## LaGeSb [Cmcm]
r2SCAN meta-GGA results
density: 6.74 g/cm^3
formation energy with respect to competing phases: 94 meV/atom
energy of cohesion: 4.38 eV/atom
Fermi-level density of states: 0.29 per eV per atom

## Ba2Ni2Si [R-3m]
r2SCAN+rVV10 results
density: 5.24 g/cm^3
energy of cohesion: 4.15 eV/atom

## Mg3PaN4 [P2/c]
r2SCAN meta-GGA results
density: 6.28 g/cm^3
formation energy with respect to competing phases: 115 meV/atom
energy of cohesion: 4.98 eV/atom
Fermi-level density of states: 0.29 per eV per atom

## Ag2ZnSiO4 [Pc]
r2SCAN+rVV10 results
density: 6.06 g/cm^3
formation energy with respect to competing phases: 10 meV/atom
energy of cohesion: 4.66 eV/atom

## Mn3OF5 [C2/m]
r2SCAN+U results
density: 4.08 g/cm^3
formation energy with respect to competing phases: 21 meV/atom

## KGdCu2P2 [P-3m1]
r2SCAN meta-GGA results
density: 5.27 g/cm^3
formation energy with respect to competing phases: -31 meV/atom
energy of cohesion: 4.09 eV/atom
Fermi-level density of states: 0.12 per eV per atom

## NaRu2GeN [Cmcm]
r2SCAN meta-GGA results
density: 6.84 g/cm^3
formation energy with respect to competing phases: 55 meV/atom
energy of cohesion: 4.61 eV/atom
Fermi-level density of states: 0.55 per eV per atom

## alpha-BaZn2As2 [Pnma]
r2SCAN+rVV10 results
density: 6.09 g/cm^3
formation energy with respect to competing phases: -121 meV/atom
energy of cohesion: 3.18 eV/atom

## Mg6AgGa3 [P21/m]
r2SCAN meta-GGA results
density: 4.03 g/cm^3
formation energy with respect to competing phases: 46 meV/atom
energy of cohesion: 2.29 eV/atom
Fermi-level density of states: 0.33 per eV per atom

## HoZn16Hf7O32 [C2/m]
r2SCANh results
density: 6.88 g/cm^3
formation energy with respect to competing phases: 99 meV/atom

## Sc2CoZn [P4/mmm]
r2SCAN meta-GGA results
density: 5.19 g/cm^3
formation energy with respect to competing phases: -7 meV/atom
energy of cohesion: 3.94 eV/atom
Fermi-level density of states: 0.51 per eV per atom

## Zr6GaC4 [Cmcm]
r2SCAN meta-GGA results
density: 6.59 g/cm^3
formation energy with respect to competing phases: -5 meV/atom
energy of cohesion: 7.05 eV/atom
Fermi-level density of states: 0.31 per eV per atom